Simulation summary

According to DFT-PBEsol, a free-standing 2D crystal of GeBiSbTe4 (remark: doubtful) has an ionization potential (IP) of 5.1 eV.